Calculated properties

cadmium(II) telluride (No. 216) (fully relaxed (111)[11-2] shear deformation) was studied in r2SCAN meta-GGA, where its min. phonon freq. (45.5% shear strain, small-supercell q-points, excl. Γ acoustic modes, imaginary if < 0) equals 0.37 THz.
Within r2SCAN meta-GGA, CaF2 (Fm-3m) (fluorite-type structure, in shear on (111) along [11-2], other stresses relaxed) (remark: past the first instability in r2SCAN) is found to have a min. phonon freq. (17.5% shear strain, small-supercell q-points, excl. Γ acoustic modes, imaginary if < 0) of -1.34 THz, a min. phonon freq. (21% shear strain, small-supercell q-points, excl. Γ acoustic modes, imaginary if < 0) of -2.68 THz and a min. phonon freq. (24.5% shear strain, small-supercell q-points, excl. Γ acoustic modes, imaginary if < 0) of -3.48 THz.